First-principles data

rhombohedral vanadium diselenide (R3m, rhombohedral), pressure: 1 GPa / MGGAC / magnetization M 0.3 Bohr magnetons per atom
AgCdGaSe3 (Cm) / r2SCAN / cell parameter a 13.92 Å / unit cell dimension b 4.111 Å / length of lattice vector c 6.120 Å / ρ 5.556 g/cc / mean NN distance 2.481 Å / average distance d_avg from Ag to the 4 nearest atoms 2.644 Å
monoclinic Ba₄Mg₂Sb₃As (Cm, monoclinic) / PBEsol / calculated E_gap 0.6 eV
monoclinic YCuZn (C2/m, monoclinic) / MACE-MPA-0 (machine-learned potential) / E_form -0.3 eV atom⁻¹
tetragonal PtLiZn (I4mm, tetragonal) / r²SCAN-L / DOS near EF (about ±0.2 eV) 0.370 states/eV per atom / average band velocity magnitude at EF 6.239 10⁵ m/s
Pd3Al2 (I4/mmm) / RPA@r²SCAN / E_form -0.9 eV atom⁻¹
orthorhombic CsRb₃Pt₂H₄ (Amm2, orthorhombic) / r²SCAN+SOC (remark: doubtful) / harmonic mean of the directional hole effective masses 2.615 mₑ
Fe3N2 (I4/mmm), +1.5% uniaxial strain along [100], other dimensions held / rev-vdW-DF2 (remark: not the ground state) / magnetization M 0.0 Bohr magnetons per atom
orthorhombic PbZnS₂ (Pmn2₁, orthorhombic) / DD-RSH-CAM / calculated smallest direct gap 3.305 eV
Y3AlN (Pm-3m) / LDA / DOS near EF (about ±0.2 eV) 0.365 states/eV per atom / G_Hill 73.90 GPa / Young's modulus (Voigt–Reuss–Hill average) 178.2 GPa / stiffness matrix element C11 213.0 GPa / stiffness matrix element C12 44.91 GPa / stiffness matrix element C44 67.82 GPa
rhombohedral ZnCd₃O₈ (R-3, rhombohedral) / HSE06 / ρ 6.239 g/cc / mean NN distance 1.721 Å / cell parameter a 7.388 Å / length of lattice vector c 8.963 Å / average distance d_avg from Zn to the 6 nearest atoms 2.165 Å / average distance d_avg from Cd to the 6 nearest atoms 2.299 Å
tetragonal Mg₄RhAu (P4/mmm, tetragonal), fixed Mg₄RhCu cell / r2SCAN / mean NN distance 2.711 Å / average distance from the Au site to its 8 nearest neighbors 2.763 Å
VRu2Zn (Fm-3m), at 10 GPa / PBEsol / volume per atom 13 Å³/atom
Nb (Fddd) / r2SCAN / cell parameter a 2.739 Å / unit cell dimension b 5.415 Å / length of lattice vector c 9.886 Å / ρ 8.416 g/cc / mean NN distance 2.739 Å [experiment: Nb (cubic, Im-3m): density 8.57 g/cm³ (298 K)]
rhombohedral RbLi₂InBr₆ (R-3, rhombohedral) / r2SCAN / static k value 7
CsCl-type strontia / r²SCAN0 / calculated E_gap 5.4 eV [experiment: SrO (phase not stated): band gap 5.7 eV (indirect, approximate)]
Ni3Ge (P63/mmc) / PBEsol / DOS near EF (about ±0.2 eV) 0.682 states/eV per atom
21R-silicon carbide (R3m, rhombohedral) / rVV10 / calculated E_gap 2.1 eV [experiment: band gap 2.86 eV (21R, exciton energy gap, at 4.2 or 6 K)]
monoclinic CdInGaSe₂Te₂ (C2, monoclinic), pressure: 2 GPa / HSEsol / calculated E_gap 1.8 eV
monoclinic SrTa₂S₄O₂ (C2, monoclinic) / r2SCAN / average distance d_avg from O to the 2 nearest atoms 1.975 Å / average distance d_avg from S to the 2 nearest atoms 2.448 Å
cubic barium aluminum niobate (Fm-3m, cubic), pressure: 6 GPa / HISS+SOC / calculated smallest direct gap 5.253 eV
triclinic Cd₆Se₂TeS₃ (P1, triclinic) / PBEsol+D3(BJ) / effective mass of electrons 0.09 mₑ
tetragonal Ta₄AlGe (I422, tetragonal) / LDA / DOS near EF (about ±0.4 eV) 0.619 states/eV per atom
orthorhombic LiGaSeS (I2₁2₁2₁, orthorhombic), (001)-plane biaxial strain: -1.5% / r2SCAN / calculated E_gap 3.2 eV
RbCs2NbO4 (I-42m) / HSE06 / calculated E_gap 4.5 eV
NbCo2Ga (I4/mmm) / r2SCAN / cell parameter a 4.189 Å / length of lattice vector c 5.921 Å / ρ 8.963 g/cc / mean NN distance 2.565 Å / average distance d_avg from Nb to the 8 nearest atoms 2.565 Å
rhombohedral Ca₂Mg₃Ag (R-3m, rhombohedral) / r2SCAN / volume per atom 26 Å³/atom
trigonal LiIrS₂ (P-3m1, trigonal) / PBEsol (remark: without LO-TO splitting) / ω_max(Γ) 352 1/cm
cubic MgHfIrAl (F-43m, cubic) / SCAN / harmonic mean of the directional hole effective masses 0.589 mₑ / median energy of optical transitions 3.547 eV
rock-salt MgSe (Fm-3m), -1.5% uniaxial strain along [111] / PBE0-1/3 / calculated E_gap 3.8 eV [experiment: unstrained MgSe (zincblende, F-43m): band gap 4.0 eV]
GaAlNSb (Pmn21) / vdW-DF3-opt2 (remark: doubtful: it includes the strain energy of another functional's geometry) / E_form -0.2 eV atom⁻¹
tetragonal Al₅As₄Sb (I-4m2, tetragonal) / PBEsol (remark: doubtful) / ε∞ (isotropic average) 10.13 / lattice thermal conductivity (κxx + κyy + κzz)/3 at 300 K 33.17 W m-1 K-1 / in-plane (⊥ c) lattice thermal conductivity at 300 K 39.02 W m-1 K-1 / average lattice thermal conductivity of the isotopically pure crystal at 300 K 33.40 W m-1 K-1 / mean long-wavelength refractive index 3.183